Simulation summary

La₂PdPtGa₄Al₈ (space group No. 139)
functional: DFT (r2SCAN)
formation enthalpy: -0.73 eV per atom